DFT results

Q: What does HISS give for VZrN2 (Pmma, #51) (on the lattice of ZrTiN2)?
A: The magnetic moment is 0.29 μB per atom.

Task: estimate the PBEsol result for SrPdMnSiGe (C2).
Answer: magnetic moment 0.59 μB per atom

Task: estimate the r²SCAN result for Ca5VO6 (C2/m) (-1% uniaxial strain along [010]) (remark: not the ground state).
Answer: magnetic moment 0.25 μB per atom

Task: estimate the MVS result for CoNiZnSi (F-43m) (remark: doubtful).
Answer: magnetic moment 0.29 μB per atom

Q: What does r²SCAN give for GdTeSe2O (P4/nmm, #129)?
A: The magnetic moment is 1.40 μB per atom.

Task: estimate the HSE06 result for Ga2NiFe5 (I4/mmm, #139) (-3% biaxial strain in the (100) plane).
Answer: magnetic moment 1.78 μB per atom

Q: What does r²SCAN give for Cu5Cr (Cmmm, #65)?
A: The magnetic moment is 0.00 μB per atom.

Q: What does HSE06 give for FeSc (Pm-3m, #221)?
A: The magnetic moment is 0.83 μB per atom.